First-principles data

[Meep, on r2SCAN] GaPd₅Br₂ [I4/mmm, no. 139]: wire grid's extinction ratio at 193 nm = 22.1 dB, wire grid's transmittance at 193 nm = 29 %
[an index that was given by hand] LiGaS₂ (lithium gallium sulfide) [Pna2₁, no. 33], gap: HSE06, wavelength: 193, period: 100, width: 30, height: 150 (remark: with an index that was given by hand): wire grid's extinction ratio at 193 nm = 62.0 dB, wire grid's transmittance at 193 nm = 28 %, film's refractive index n at 193 nm = 2.22, film's extinction coefficient k at 193 nm = 1.17
[an index that was given by hand] GaLaN₂ [I4̄2d, no. 122], gap: HSE06, wavelength: 193, period: 100, width: 30, height: 150 (remark: with an index that was given by hand): wire grid's extinction ratio at 193 nm = 54.9 dB, wire grid's transmittance at 193 nm = 28 %, film's refractive index n at 193 nm = 2.22, film's extinction coefficient k at 193 nm = 1.15
[Meep, on r2SCAN with the gap of HSE06] RePb₂NaO₆ [Pa3̄, no. 205]: wire grid's extinction ratio at 193 nm = 23.4 dB, wire grid's transmittance at 193 nm = 31 %
[Meep, on r2SCAN with the gap of HSE06] GaLiN [P3̄m1, no. 164]: wire grid's extinction ratio at 193 nm = 34.5 dB, wire grid's transmittance at 193 nm = 21 %
[Meep, on r2SCAN+U with the gap of HSE06] Nb₃TaNi₄Sb₄O₂₄ [P2, no. 3], gap: HSE06, wavelength: 193, period: 100, width: 30, height: 150: wire grid's extinction ratio at 193 nm = 53.5 dB, wire grid's transmittance at 193 nm = 28 %
[Meep, on r2SCAN with the gap of HSE06] ScYNa₂Se₄ [R3̄m, no. 166]: wire grid's extinction ratio at 193 nm = 34.4 dB, wire grid's transmittance at 193 nm = 26 %
[Meep, on r2SCAN+rVV10 with the gap of HSE06] HgIn2Se2Br3 [P-1]: wire grid's extinction ratio at 193 nm = 34.3 dB, wire grid's transmittance at 193 nm = 27 %
[Meep, on r2SCAN with the gap of HSE06] Pt₃CdO₆ [Cmmm, no. 65], gap: HSE06, wavelength: 193, period: 100, width: 30, height: 150: wire grid's extinction ratio at 193 nm = 31.2 dB, wire grid's transmittance at 193 nm = 27 %